Calculated properties

amorphous InGaZnO₄, Zn atom (neighbours O at 1.91, 1.96 and 2.02 Å; H at 1.76 Å; nearest metal Ga at 2.93 Å; 1.76 Å from the defect) at an O vacancy holding one H (charge +1; as H on metal; the missing O was bonded to 2 In, 1 Ga and 1 Zn; nearest metals In at 2.0 Å, Zn at 2.1 Å, Ga at 2.2 Å, In at 2.8 Å and Zn at 3.2 Å) by HSE06 on r²SCAN geometries (remark: such values missed their lab check; a learned potential made the glass) => C_Q(⁶⁷Zn) -22.0 MHz, ηQ 0.72